NaBa2TaO5 in Immm | r2SCAN (remark: without LO-TO splitting) | top zone-centre optical mode: 689 1/cm